DFT results

| formula | system | functional | remark | result |
|---|---|---|---|---|
| (2×1)-reconstructed Si(100) surface with each dimer atom capped by a single F | etch step F2(g) → F (on a further Si) + F (on a further Si and its neighbour Si), with the surface's Si-Si parted (the first reaction of F2 near the C-Si dimer bond of (*Si)2(*SiF)CF; C in place of the reacting Si atom), lateral cell size: 1.18 nm² | transition-state theory on rev-vdW-DF2//r2SCAN+rVV10 | r2SCAN+rVV10 missed its lab check on barriers; another bond may react more easily | common logarithm of the rate in s⁻¹ per empty site for crossing the barrier from the gas at 1 Torr and 250 °C 4.7; common logarithm of the rate in s⁻¹ per empty site for crossing the barrier from the gas at 1 Torr and 600 °C 4.3 |
| OH-functionalized amorphous SiO2 at 4.1 OH/nm² | etch step (*O)3SiF + PF3(g) → (*O)2SiF2 + *OPF2 (PF3 breaking the Si-O back bond), at the Si atom initially bonded to one F (1.58 Å) and three O (1.60, 1.61, 1.63 Å), 1.63 Å bond cleaved, 1.45 nm² surface cell | transition-state theory on HSE06-D3(BJ)//r2SCAN+rVV10 with a ωB97M-V cluster correction | r2SCAN+rVV10 missed its lab check on barriers; one patch of a glass that a learned potential made; one site of one small amorphous model; the reference surface relaxed to a lower form; the surface is metastable, as it has a lower form | common logarithm of the rate in s⁻¹ per empty site for crossing the barrier from the gas at 1 Torr and 25 °C -28.6; common logarithm of the rate in s⁻¹ per empty site for crossing the barrier from the gas at 1 Torr and 250 °C -16.1; common logarithm of the rate in s⁻¹ per empty site for crossing the barrier from the gas at 1 Torr and 600 °C -9.3; log10 of the rate constant in s⁻¹ for reaction from the adsorbed state at 25 °C -24.6; log10 of the rate constant in s⁻¹ for reaction from the adsorbed state at 250 °C -9.4; log10 of the rate constant in s⁻¹ for reaction from the adsorbed state at 600 °C -1.3 |